Calculated properties

Compound & Theory & Remark & log10 of the high-pressure-limit rate constant in s⁻¹ at 200 °C & log10 of the high-pressure-limit rate constant in s⁻¹ at 300 °C & log10 of the high-pressure-limit rate constant in s⁻¹ at 400 °C \\
\hline
the gas-phase reaction CrO2Et2 → CrO2HEt + C2H4 & transition-state theory on r2SCAN-D4//ωB97M-V & not checked against measurements & -3.2 & -0.2 & 1.8 \\
the gas-phase reaction Ti(MeCp)(OiPr)3 → Ti(MeCp)(OH)(OiPr)2 + propene & transition-state theory on ωB97M(2)//PBE0-D3(BJ) & not checked against measurements & -14.2 & -9.4 & -6.0 \\
gas-phase reaction ZnH(SiH3) → Zn + SiH4 & transition-state theory on ωB97M(2)//PBE0-D3(BJ) & not checked against measurements & -17.2 & -11.8 & -8.0 \\
gas-phase reaction HfCl3(OEt) → HfCl3(OH) + C2H4 & transition-state theory on ωB97M(2)//PBE0-D3(BJ) & not checked against measurements & -14.9 & -9.8 & -6.3 \\
the gas-phase reaction Si(NMe2)4 → SiH(NMe2)3 + MeN=CH2 & transition-state theory on ωB97M(2)//PBE0-D3(BJ) & not checked against measurements & -24.3 & -17.7 & -13.1 \\
the gas-phase reaction B(OEt)3 → BH(OEt)2 + MeCHO & transition-state theory on PBE0-D3(BJ) & not checked against measurements & -17.2 & -11.7 & -7.9 \\
gas-phase reaction BiH2(NEtMe) → BiH3 + MeN=CHMe & transition-state theory on CCSD(T)//PBE0-D3(BJ) & not checked against measurements & -14.8 & -9.9 & -6.4 \\
gas-phase reaction AsH2Et → AsH3 + C2H4 & transition-state theory on ωB97M(2)//PBE0-D3(BJ) & not checked against measurements & -17.4 & -12.0 & -8.1 \\